At the PW91 level, Hf2SiGeO8 (space group P-1) (remark: doubtful: it includes the strain energy of another functional's geometry) shows an energy relative to the composition-weighted average of Hf3GeO8 and Si3GeO8 in their C2/m forms of 64.64 meV per atom.